Simulation summary

crystal	symmetry	system	theory	remark	net magnetic moment [μB/atom]
trigonal TlIrCrO$_6$	P312, no. 149	-	rSCAN	doubtful	0.00
orthorhombic CoPd$_2$	Cmcm, no. 63	parallel magnetic moments	OFR2	-	0.90
tetragonal SmSF	P4/nmm, no. 129	-	HSE06	-	1.67
orthorhombic KNp$_2$Te$_6$	Immm, no. 71	+2% equibiaxial strain in (001)	PBEsol	doubtful: the k-mesh, or the interpolation on it, may be too coarse	0.69
tetragonal Ti$_2$WCr$_3$	P4/mmm, no. 123	-	LDA	-	0.00
triclinic CuMnO$_2$	P-1, no. 2	uniaxial ε_[100] = +2%, ε$_⊥$ = 0	PBEsol	-	0.00
MnReIr8	P4/m	spins parallel	AM05	-	0.23
orthorhombic iron(II) selenate	Cmcm, no. 63	-	PBEsol	not the ground state	0.35
V2InO6	C2/m	-	optPBE-vdW	-	0.11
tetragonal Ti$_2$Co	I4/mmm, no. 139	uniaxial ε_[110] = +2.4%, ε$_⊥$ = 0	LDA (VWN)	-	0.00
rhombohedral Ag$_3$Mn$_3$VTe$_8$	R-3m, no. 166	-	r2SCAN	-	0.89
monoclinic strontium iron niobate	C2/m, no. 12	uniaxial ε_[010] = +2.4%, ε$_⊥$ = 0	MS-PBEl	not the ground state	0.20
rhombohedral Co$_2$Cu$_5$Al	R-3m, no. 166	under uniaxial strain of +0.75% in the [0001] direction	r2SCAN	-	0.45
hexagonal Y$_3$Ni$_2$MnAl$_3$	P-62m, no. 189	↑↑↓ spin order	LDA	-	0.07
tetragonal LaCr$_2$Si$_2$	I4/mmm, no. 139	uniaxial ε_[110] = +1.6%, ε$_⊥$ = 0	r2SCAN	-	0.00
rhombohedral NaFeO$_3$	R-3, no. 148	-	HSE06	-	0.00
tetragonal IrNi$_8$	I4/mmm, no. 139	-	LDA	-	0.58
Cu2CoO3	Pmmn	-	PBEsol	-	0.43
monoclinic CoPt$_2$Ni$_8$	C2/m, no. 12	-1% equibiaxial strain in (010)	PBEsol+SOC	-	0.66
monoclinic Na$_2$AlNiO$_4$	P2/m, no. 10	-	PBEsol	not the ground state	0.00
tetragonal CoPt$_6$Sn	P4/mmm, no. 123	-1% equibiaxial strain in (001)	N12	-	0.41
rhombohedral Rh$_2$CoPtAl$_4$	R-3m, no. 166	biaxially strained by +2% in the (0001) plane, cell otherwise fixed	PBEsol	-	0.13
monoclinic RhMnNi$_2$Se$_8$	C2/m, no. 12	2 GPa	rVV10	not the ground state	0.21
rhombohedral Mn$_3$HgS$_2$Se$_2$	R3m, no. 160	-	HSE06	-	1.87